DFT-r2SCAN gives orthorhombic FeNiPt4 (Cmmm) a stiffness matrix element C11 of 344 GPa, a stiffness matrix element C12 of 194 GPa, a stiffness matrix element C13 of 205 GPa, a stiffness matrix element C22 of 322 GPa, a stiffness matrix element C23 of 191 GPa and a stiffness matrix element C33 of 341 GPa. DFT-r2SCAN predicts that Hf2WIn (P4/mmm) has a mean Bader atomic volume of hafnium of 15.6 Å³, a mean Bader atomic volume of tungsten of 24.0 Å³ and a mean Bader atomic volume of indium of 24.8 Å³. DFT-r2SCAN predicts that orthorhombic Y3Pd3Cu2 (Cmcm) has a partial DOS of Y 4d states at E_F per eV and Y atom of 0.82, a partial DOS of Pd 4d states at E_F per eV and Pd atom of 0.11 and a partial DOS of Cu 3d states at E_F per eV and Cu atom of 0.067. r²SCAN+rVV10 predicts that monoclinic Tl2IrBr2F4 (C2/m) has an EFG V_zz (F) of 16.5 ×10²¹ V/m² and a F quadrupolar asymmetry parameter η_Q of 0.45.